First-principles data

Calculations on the (11-20) facet of ordered Ta0.5Nb0.5N (space group P-6m2, No. 187) (film 5.9 angstroms in thickness) with GGA-PBEsol yield a ⟨dNN⟩ of 2.058 angstrom, a vertical distance between the film's topmost and bottommost nuclei of 4.359 angstrom and a smallest interatomic separation of 1.992 angstrom.
Calculations on the (001) facet of B27 TiSi (film 9.9 angstroms in thickness) with GGA-PBE (remark: doubtful: it includes the strain energy of another functional's geometry) yield a specific surface energy of 2.4 J m-2.
Calculations on In3Al6CN8 (space group P1, No. 1) (two solute atoms far from each other) with SevenNet-0+D3(BJ) (machine-learned potential) yield a pair interaction energy (negative = attractive) of -0.203 eV.
Calculations on a neutral C vacancy (site 3 of 3) in Si4GeC3 (space group Cm) (32-atom cell) with GGA-PBE yield an average displacement of first-nearest-neighbor atoms away from the defect site of -0.039 angstrom and a max. displacement of host atoms of 0.402 angstrom.
Calculations on ordered Sn0.5Si0.5O2 (space group P2_1/c, No. 14) with GGA-PBE yield a volume per atom of 10 A^3/atom.
With GGA-PBE, we obtain for InGa2As3 (space group P3m1, No. 156) a unit-cell parameter a of 4.174 angstrom, a c of 10.25 angstrom, a density ρ of 5.141 g cm⁻³, a ⟨dNN⟩ of 2.522 angstrom and a smallest interatomic separation of 2.491 angstrom.
With EAM (force field), we obtain for AgAl3 (space group R-3m, No. 166) a volume per atom of 17 A^3/atom.
With GGA-PBEsol, we obtain for Pt3NiGeSi3 (space group Pm) a unit-cell parameter a of 5.494 angstrom, a lattice parameter b of 3.562 angstrom and a c of 5.910 angstrom.